Calculations on Al3 Ho1 [Pm-3m, cubic] with r²SCAN yield a formation energy of -0.46 eV per atom. Calculations on Fe1 Mo4 Nb5 [P4/mmm, tetragonal] with r²SCAN yield a formation energy of -0.08 eV per atom. With r²SCAN, we obtain for Ga2 Te1 Y4 [I-42d, tetragonal] a formation energy of -0.88 eV per atom. Calculations on Ni4 Sc2 Zn5 [Fmmm, orthorhombic] with r²SCAN yield a formation energy of -0.29 eV per atom.